GeNb2GaSb2 (P-4m2) by PBEsol => ΔH$_{f}$ -0.4 eV/atom
Ga2Te3 (I41md) by PBEsol => ΔH$_{f}$ -0.2 eV/atom [observed: Ga2Te3 (F-43m): formation enthalpy = -199 kJ/mol (298 K, calorimetry)]
Se$_{3}$SnTeZr (#156) by mBEEF (remark: doubtful: it includes the strain energy of another functional's geometry) => ΔH$_{f}$ -0.8 eV/atom
wurtzite mercuric telluride by r2SCAN => ΔH$_{f}$ -0.2 eV/atom [observed: HgTe (F-43m): formation enthalpy = -33.9 kJ/mol (298 K)]
ordered InP$_{0.5}$Sb$_{0.5}$ (#12) by HSE06 => ΔH$_{f}$ 0.0 eV/atom
CRhTi$_{2}$ (#194) by MACE-MPA-0 (machine-learned potential) => ΔH$_{f}$ -0.8 eV/atom
Ba3CaO4 (Cmmm) by LDA (remark: doubtful: it includes the strain energy of another functional's geometry) => ΔH$_{f}$ -2.9 eV/atom
Sr2AgAuO4 (C2/m) by LDA => ΔH$_{f}$ -1.7 eV/atom